Calculated properties

ZnGa2STe2Se (space group P1), +0.8% biaxial strain in the (100) plane by r2SCAN → longest distance from S to its first shell of neighbours 2.389 Å, strain normal to the (100) plane -0.604 %
SiSSe (space group Ima2), at 8 GPa by HSE06+D3 → longest distance from S to its first shell of neighbours 2.108 Å, change in volume -28.48 %
Mg₂OS (space group Pmmn), at 2 GPa by r2SCAN → longest distance from S to its first shell of neighbours 2.778 Å, change in volume -1.897 %
Cu₂MgS₄Si (space group Pmn2₁), -2.4% biaxial strain in the (010) plane by r2SCAN → longest distance from S to its first shell of neighbours 2.438 Å, strain normal to the (010) plane 2.438 %
S (space group Cmcm), at 2 GPa by HSE06+D3 → longest distance from S to its first shell of neighbours 1.858 Å, change in volume -14.37 %
CsPSSe₂ (space group Immm), -0.8% uniaxial strain along [100] by HSE06 → longest distance from S to its first shell of neighbours 2.141 Å, mean transverse strain 0.093 %
MgPb₂SSe₂ (space group Imm2), -0.75% uniaxial strain along [100] by r2SCAN → longest distance from S to its first shell of neighbours 3.100 Å, mean transverse strain 0.207 %
Pb3ZnSTe2Se (space group Pm), -2.4% uniaxial strain along [001] by HSE06 → longest distance from S to its first shell of neighbours 2.844 Å, mean transverse strain 0.721 %
CdSSeZn (space group Cm), +1% biaxial strain in the (001) plane by r2SCAN → longest distance from S to its first shell of neighbours 2.552 Å, strain normal to the (001) plane -1.075 %
S₃Ti (space group Cmcm), +1.5% biaxial strain in the (010) plane by r²SCAN+D3(BJ) → longest distance from S to its first shell of neighbours 2.674 Å, strain normal to the (010) plane -0.610 %
KSnS3 (space group P-1) by r2SCAN → longest distance from S to its first shell of neighbours 2.598 Å
ordered Hf₀.₂Ti₀.₈S₂ (space group C2/m), +1.6% biaxial strain in the (001) plane by r²SCAN+rVV10 → longest distance from S to its first shell of neighbours 2.526 Å, strain normal to the (001) plane -0.949 %
orthorhombic FeS₂, at 2 GPa by r2SCAN → longest distance from S to its first shell of neighbours 2.238 Å, change in volume -1.235 %
Cd₃Hg₂S₄Te (space group Imm2) by r2SCAN → longest distance from S to its first shell of neighbours 2.593 Å
BeCu₂S₃SeSn (space group P1), at 10 GPa by HSE06 → longest distance from S to its first shell of neighbours 2.374 Å, change in volume -10.08 %
MoS₆W₂ (space group Cm), +1.2% biaxial strain in the (001) plane by r²SCAN+D3(BJ) → longest distance from S to its first shell of neighbours 2.412 Å, strain normal to the (001) plane -0.344 %
herzenbergite (SSn), +1% biaxial strain in the (100) plane by r2SCAN → longest distance from S to its first shell of neighbours 2.648 Å, strain normal to the (100) plane -0.707 %
RhGaS (space group Pmn21), +1% uniaxial strain along [010] by HSE06 → longest distance from S to its first shell of neighbours 2.492 Å, mean transverse strain -0.347 %
Ta6Te3S (space group Amm2) by r²SCAN+D3(BJ) → longest distance from S to its first shell of neighbours 2.597 Å
monoclinic Cu₂S₃Sn, -0.5% uniaxial strain along [001] by PBEsol → longest distance from S to its first shell of neighbours 2.519 Å, mean transverse strain 0.165 %
HfZrS3Te (space group Cm), -1.5% biaxial strain in the (100) plane by r²SCAN+D3(BJ) → longest distance from S to its first shell of neighbours 2.568 Å, strain normal to the (100) plane 0.650 %
MgPb₅SSe₅ (space group P2/m), +4.5% biaxial strain in the (001) plane by HSE06 → longest distance from S to its first shell of neighbours 3.090 Å, strain normal to the (001) plane -4.199 %
Ga₃In₃SSe₅ (space group Cm), +1% biaxial strain in the (001) plane by r²SCAN+D3(BJ) → longest distance from S to its first shell of neighbours 2.397 Å, strain normal to the (001) plane -0.411 %
O₂S (space group P1), at 0.5 GPa by HSE06+D3 → longest distance from S to its first shell of neighbours 1.427 Å, change in volume -7.151 %